According to r2SCAN+rVV10, a free-standing (001) film of 2 cation layers cut from polar orthorhombic (Pca21) Hf0.5Zr0.5O2 (polar axis c, Hf and Zr in alternate planes, with 2 H2O taken up on each face per 26 Å² cell) (remark: not checked against measurements; includes the effect of the field from its faces' net charge; it may have no barrier to the lower form; only metastable) has an excess normal force per unit width per face along the 5.04 Å cell edge (positive in tension) of -1.56 N/m, an excess stress per surface transverse to the 5.04 Å cell edge (positive values tensile) of 0.87 N/m and a per-face excess shear stress magnitude along the 5.04 Å cell vector of 0.19 N/m.